DFT results

1. RbAu4In2 in I4/mcm, after r2SCAN structural relaxation: r2SCAN + SOC + Boltzmann transport with a constant mean free path (remark: the same calculation in r2SCAN missed its lab check; the mean Hall coefficient's sign depends on the scattering that is assumed; so anisotropic that a polycrystal's value can lie far from the mean) ordinary weak-field Hall coefficient at 295 K (negative if electron-like) (field along a) -6.18 ×10⁻¹⁰ m³/C, ordinary weak-field Hall coefficient at 295 K (negative if electron-like) (field along c) -5.66 ×10⁻¹⁰ m³/C, ordinary weak-field Hall coefficient at 295 K (negative if electron-like) (averaged over directions) -6.01 ×10⁻¹⁰ m³/C
2. InGaZnO4 in the amorphous phase, Zn atom (bonded to 5 O; 3.85 Å from the defect) at interstitial H (charge -1; as H on metal; nearest metals Zn at 1.8 Å, In at 2.0 Å, Ga at 2.8 Å, Ga at 3.1 Å and In at 3.2 Å): r2SCAN meta-GGA (remark: not checked against measurements; a learned potential made the glass; usually not the lowest form at this charge; without the cell's charged background, about 0.2 eV higher per unit of positive charge; with the core hole its sign may differ) initial-state Zn 1s binding-energy shift (relative to its element's mean in the defect-free film) 0.01 eV, initial-state Zn 1s binding-energy shift (relative to the same atom without the defect) 0.17 eV